Simulation summary

Mg2Pd3Si (No. 65) by DFT-r2SCAN -> σ_abs/V for a small spherical nanoparticle in water at λ = 400–700 nm 33 μm²/μm³, σ_abs/V for a small spherical nanoparticle in water at λ = 700–1350 nm 3.3 μm²/μm³
NbWCr4 (F-43m) by DFT-r2SCAN -> Fermi-level DOS including spin-orbit effects 1.23 per eV per atom, E_coh with spin-orbit coupling 4.43 eV atom⁻¹
Rb2SrU2O7 (No. 139) by r²SCAN+U -> formation energy -3.1 eV atom⁻¹
Sr2ZnSbP (Cmc21) by r²SCAN+rVV10 shifted to the HSE06 gap -> na(589 nm) 3.95, refractive index at 589 nm for light polarized along b 3.46, real part of the refractive index for E ∥ c at 589 nm 3.73
TmAlB4 (Pbam) by DFT-r2SCAN -> σ_abs/V for a small spherical nanoparticle in water at λ = 400–700 nm 17 μm²/μm³, σ_abs/V for a small spherical nanoparticle in water at λ = 700–1350 nm 6.3 μm²/μm³
PrPtSn (No. 189) by DFT-r2SCAN -> CIE L* 76, redness (a*) 6, color parameter b* 3, chroma in the CIE L*a*b* colour space 7
NbSbTe4 (Cmc21) by r²SCAN+rVV10 -> mean Bader atomic volume of niobium 15.4 Å^3, mean Bader atomic volume of antimony 25.3 Å^3, mean Bader atomic volume of tellurium 34.8 Å^3
SrAg6Sn6 (No. 71) by DFT-r2SCAN -> Fermi-level DOS including spin-orbit effects 0.32 per eV per atom
Na2LiCe3S6 (No. 12) by DFT-r2SCAN -> effective hole mass parallel to b 20 m_e, a-axis hole mass mh,a 20 m_e
Y3Au4Ga2 (No. 12) by DFT-r2SCAN -> mean Bader atomic volume of yttrium 15.3 Å^3, mean Bader atomic volume of gold 26.8 Å^3, mean Bader atomic volume of gallium 17.7 Å^3
Zr3C2 (No. 164) by DFT-r2SCAN -> mean Bader atomic volume of zirconium 16.2 Å^3, mean Bader atomic volume of carbon 15.0 Å^3
Nb2Co2Au (P4/mbm) by DFT-r2SCAN -> mean ε2 over 800–2500 nm (interband only, no Drude term) 37